Calculated properties

With r2SCAN+rVV10, we obtain for TlAg2AsS4 (I222) a crystallographic density Dx of 5.61 g/cm3, an E_hull (compound itself excluded from the hull) of 2 meV/atom and a cohesive energy of the solid of 3.23 eV atom⁻¹. Calculations on LiCrVF6 (R3, #146) with DFT-r2SCAN yield a crystallographic density Dx of 3.61 g/cm3, an E_hull (compound itself excluded from the hull) of 30 meV/atom and a cohesive energy of the solid of 4.77 eV atom⁻¹. Calculations on TlInCl2 (Fm-3m, #225) with r2SCAN+rVV10 yield a crystallographic density Dx of 5.98 g/cm3, an E_hull (compound itself excluded from the hull) of 50 meV/atom and a cohesive energy of the solid of 2.99 eV atom⁻¹. With DFT-PBE, we obtain for Mg2Co3Si (R-3m) a crystallographic density Dx of 5.30 g/cm3, an E_hull (compound itself excluded from the hull) of -24 meV/atom, a cohesive energy of the solid of 4.02 eV atom⁻¹ and an electronic DOS g(EF) of 1.12 per eV per atom. Calculations on AlAsO4 (Pbcn, #60) with DFT-r2SCAN yield a crystallographic density Dx of 5.30 g/cm3, an E_hull (compound itself excluded from the hull) of 144 meV/atom and a cohesive energy of the solid of 5.00 eV atom⁻¹. In experiments on AlAsO4 (trigonal, P3121), the density is 3.359 g/cm³. With r2SCAN+rVV10, we obtain for K2MnBr6 (I4/m, #87) a crystallographic density Dx of 3.90 g/cm3, an E_hull (compound itself excluded from the hull) of -32 meV/atom and a cohesive energy of the solid of 2.93 eV atom⁻¹. With DFT-r2SCAN, we obtain for Na3SbO4 (P2/c, #13) a crystallographic density Dx of 4.36 g/cm3, an E_hull (compound itself excluded from the hull) of -101 meV/atom and a cohesive energy of the solid of 3.97 eV atom⁻¹. With DFT-r2SCAN, we obtain for La3ZrSb5 (P6_3/mcm, #193) a crystallographic density Dx of 7.13 g/cm3, an E_hull (compound itself excluded from the hull) of 3 meV/atom, a cohesive energy of the solid of 4.59 eV atom⁻¹ and an electronic DOS g(EF) of 0.37 per eV per atom. With DFT-r2SCAN, we obtain for KCr3SeS4 (C2/m) a crystallographic density Dx of 3.71 g/cm3, an E_hull (compound itself excluded from the hull) of 30 meV/atom and a cohesive energy of the solid of 3.96 eV atom⁻¹. Calculations on LiBaLaTe3 (Cmcm, #63) with DFT-PBE yield a crystallographic density Dx of 5.23 g/cm3, an E_hull (compound itself excluded from the hull) of -7 meV/atom and a cohesive energy of the solid of 4.04 eV atom⁻¹. Calculations on AgLaPdO4 (C2/c) with DFT-PBE yield a crystallographic density Dx of 7.24 g/cm3, an E_hull (compound itself excluded from the hull) of -18 meV/atom, a cohesive energy of the solid of 4.75 eV atom⁻¹ and an electronic DOS g(EF) of 0.24 per eV per atom. Calculations on NbF4 (Immm, #71) with r2SCAN+rVV10 yield a crystallographic density Dx of 4.19 g/cm3, an E_hull (compound itself excluded from the hull) of 92 meV/atom and a cohesive energy of the solid of 5.24 eV atom⁻¹. In experiments on NbF4 (tetragonal, I4/mmm), the density is 4.01 g/cm³ (298 K). With DFT-r2SCAN, we obtain for Sr2MgH2O2 (I4/mmm, #139) a crystallographic density Dx of 4.22 g/cm3 and a cohesive energy of the solid of 4.15 eV atom⁻¹. With r2SCAN+rVV10, we obtain for BiCuOI2 (P4/nmm, #129) a crystallographic density Dx of 7.17 g/cm3, an E_hull (compound itself excluded from the hull) of 12 meV/atom and a cohesive energy of the solid of 3.21 eV atom⁻¹. Calculations on CaVHO2 (I4/mcm, #140) with DFT-r2SCAN yield a crystallographic density Dx of 3.91 g/cm3, an E_hull (compound itself excluded from the hull) of -18 meV/atom and a cohesive energy of the solid of 5.22 eV atom⁻¹. Calculations on cubic ScF3 with DFT-r2SCAN yield a crystallographic density Dx of 2.59 g/cm3, an E_hull (compound itself excluded from the hull) of -4220 meV/atom and a cohesive energy of the solid of 5.92 eV atom⁻¹. Measurements on ScF3 (Pm-3m) find a density of 2.5 g/cm³ and a cohesive energy of 5.86 eV per atom (heats of formation). Calculations on Cs2NaMnBr6 (I4/mmm) with r2SCAN+U+rVV10 yield a crystallographic density Dx of 4.27 g/cm3, an E_hull (compound itself excluded from the hull) of 30 meV/atom and an electronic DOS g(EF) of 0.10 per eV per atom. Calculations on CoVO2(OH)2 (P2_1, #4) with r2SCAN+rVV10 yield a crystallographic density Dx of 4.53 g/cm3 and a cohesive energy of the solid of 4.96 eV atom⁻¹. Calculations on Rb4PbO3 (Pbca, #61) with r2SCAN+rVV10 yield a crystallographic density Dx of 5.12 g/cm3, an E_hull (compound itself excluded from the hull) of -22 meV/atom and a cohesive energy of the solid of 3.23 eV atom⁻¹. Calculations on Au7P10I (P-62m) with DFT-r2SCAN yield a crystallographic density Dx of 7.96 g/cm3, an E_hull (compound itself excluded from the hull) of 15 meV/atom and a cohesive energy of the solid of 3.46 eV atom⁻¹. Calculations on CaCO3 (Pna2_1, #33) with DFT-r2SCAN yield a crystallographic density Dx of 2.76 g/cm3, an E_hull (compound itself excluded from the hull) of 53 meV/atom and a cohesive energy of the solid of 6.02 eV atom⁻¹. In experiments on CaCO3 (R-3c), the cohesive energy is 5.916 eV per atom. In experiments on CaCO3 (calcite, R-3c), the density is 2.72 g/cm³ (from specific gravity). With r2SCAN+U, we obtain for K2CoO3 (Cmcm, #63) a crystallographic density Dx of 2.85 g/cm3 and an E_hull (compound itself excluded from the hull) of 31 meV/atom. With PBE+D3, we obtain for P2NH3I4 (P1, #1) a crystallographic density Dx of 3.87 g/cm3. Calculations on LiV2H4 (C2/m, #12) (NM calculation) with DFT-r2SCAN yield a crystallographic density Dx of 3.68 g/cm3, a cohesive energy of the solid of 3.08 eV atom⁻¹ and an electronic DOS g(EF) of 0.42 per eV per atom.